First-principles data

We ran vdW-DF2 on ordered Si0.5Ge0.5 [Pmma] and found that its computed band gap Eg is 0.24 eV. Measurements on Si0.5Ge0.5 (alloy, amorphous) find an optical gap of 1.43 eV (film, hydrogenated a-Si,Ge:H, about 50 at.% Ge, magnetron sputtered, Tauc plot).
When BaO6SbSrV [F-43m] is calculated with DFT-PBEsol, the cell length a is 8.000 angstrom.
We ran PBE+D3(BJ) on a sheet of InGaSSe [Cm] (1 layer) and found that its mean NN distance is 2.456 angstrom, its distance between the outermost atomic planes is 5.067 angstrom, its cell length a is 3.797 angstrom and its b-axis length is 6.604 angstrom.
When the neutral Ga_Te defect (site 2 of 2) in GaIn5Se4Te2 [P3m1] (36-atom cell, from the pure elements) is calculated with PET-OMat-S+D3(BJ) (machine-learned potential), the formation enthalpy is 1.63 eV.